| compound | space group | case | theory | result |
|---|---|---|---|---|
| rhombohedral W2NiAl3 | R-3m | - | LAK | density of states within about 0.2 eV of the Fermi level 0.388 states/eV per atom |
| orthorhombic TaTiN2 | Pmc21 | - | GGA-PBEsol | density of states within about 0.2 eV of the Fermi level 0.483 states/eV per atom; shear modulus (Hill average) 70.71 GPa; Young's modulus (Hill average) 190.8 GPa; Poisson's ratio (Hill average) 0.349; longitudinal speed of sound in a polycrystal 5.931 km/s; transverse speed of sound in a polycrystal 2.855 km/s |
| rhombohedral RuPt2Al4 | R-3m | +1% uniaxial strain along [0001] | DFT-LDA | density of states within about 0.2 eV of the Fermi level 0.261 states/eV per atom |
| orthorhombic IrAg5 | Cmmm | - | HSE06 hybrid DFT | density of states within about 0.2 eV of the Fermi level 0.300 states/eV per atom |
| monoclinic CuAl7 | C2/m | - | WC | density of states within about 0.2 eV of the Fermi level 0.373 states/eV per atom |
| tetragonal ZrMoN | P4/nmm | - | optB88-vdW | density of states within about 0.2 eV of the Fermi level 0.430 states/eV per atom |
| hexagonal Sc2CSe | P63/mmc | - | r2SCAN meta-GGA | density of states within about 0.2 eV of the Fermi level 0.057 states/eV per atom |
| tetragonal Ti2W | I4/mmm | - | vdW-DF2 | density of states within about 0.2 eV of the Fermi level 1.886 states/eV per atom; mean Fermi velocity 2.505 10⁵ m/s |
| trigonal Hf2W3CN4 | P3m1 | - | WC | density of states within about 0.2 eV of the Fermi level 0.355 states/eV per atom |
| tetragonal TaNbCu3Al3 | P4mm | - | r²SCAN+SOC | density of states within about 0.2 eV of the Fermi level 0.488 states/eV per atom |
| beta-molybdenum digermanide | - | - | SCAN | density of states within about 0.2 eV of the Fermi level 0.117 states/eV per atom |
| orthorhombic Ir2RhCu | Pmm2 | on the lattice of Ir2RhPt | GGA-PBEsol | density of states within about 0.2 eV of the Fermi level 1.118 states/eV per atom; mean Fermi velocity 3.223 10⁵ m/s; Drude plasma energy (mean over directions) 5.520 eV; resistivity times mean free path, ρλ (mean over directions) 7.093 10⁻¹⁶ Ω m² |